DFT results

r²SCAN+rVV10 predicts that a (0001)-oriented hexagonal MoPt3Pd3 surface (P6_3/m) (9.0 Å thin film) has a surface energy per unit area of 2.20 J/m^2. GGA-PBEsol predicts that tetragonal Ir8Co (I4/mmm) has a min. optical phonon freq. at Γ (imag. as negative) of 118.2 cm^-1. DFT-LDA gives the (11-20) surface of BaAuGe (P-6m2) (11.1 Å film) (remark: doubtful: it includes the strain energy of another functional's geometry) a surface energy per unit area of 0.98 J/m^2. WC predicts that Ag5Te2Se (C2/c) (remark: doubtful: it includes the strain energy of another functional's geometry) has a ΔEf of 0.11 eV per atom. WC predicts that a (100)-oriented ramsdellite titanium dioxide surface (18.8 Å thin film) has an electron affinity (EA) of 5.23 eV. Experimentally, TiO2 (rutile, P42/mnm) has an electron affinity of 3.9 eV (approximate). DFT-LDA gives Pt_Rh (site 2 of 3) in tetragonal Mg4FeRh5 (P4/mmm) (doped with 20% platinum) a D(E) averaged from about 0.4 eV below to about 0.4 eV above EF of 0.733 states/eV per atom, a DOS spin polarization near EF of -18.92 %, a net μ_spin per cell of 4.038 μB and a maximum site-projected spin moment of 3.041 μB. r²SCAN gives V_Sc⁰ (site 1 of 4) in orthorhombic Sc5In2AlN8 (C222) (48-atom supercell, elemental reference states) a ΔEf of 9.03 eV. r²SCAN gives V_La⁰ in tetragonal LaPtAlSi2 (I4mm) (45-atom supercell, elemental reference states) a ΔEf of 4.09 eV. r²SCAN+SOC gives V_Te⁰ in rhombohedral La2PTe (R-3m) (28-atom supercell, elemental reference states) (remark: doubtful: it includes the strain energy of another functional's geometry) a ΔEf of 4.40 eV. r²SCAN+D3(BJ)-ATM gives Se_O in rutile-type ruthenium(IV) oxide (1 of 16 replaced) (remark: doubtful: it includes the strain energy of another functional's geometry) an energy of substitution of 4.03 eV. HSE gives a (010)-oriented monoclinic TiAu9 surface (C2/m) (6.0 Å thin film) (remark: doubtful: it includes the strain energy of another functional's geometry) a surface energy per unit area of 1.19 J/m^2. r²SCAN gives the (001) surface of Sc2InN3 (Pmmn) (9.6 Å film) a surface energy per unit area of 1.96 J/m^2. rev-vdW-DF2 gives N substituting for S (site 2 of 3) in Ta2PdS6 (C2/m) (1 in 18) (remark: doubtful: it includes the strain energy of another functional's geometry) an energy of substitution of 1.84 eV. GGA-PBEsol gives cubic MgIrAgIn (F-43m) a min. optical phonon freq. at Γ (imag. as negative) of 97.22 cm^-1. AM05 gives Re_Mg in AlB2-type magnesium diboride (P6/mmm) (1 of 24 replaced) (remark: doubtful: it includes the strain energy of another functional's geometry) an energy of substitution of -0.76 eV. HSE predicts that a (010)-oriented monoclinic Ag2HgGeS3Se surface (Cm) (7.9 Å thin film) has a surface energy per unit area of 0.25 J/m^2.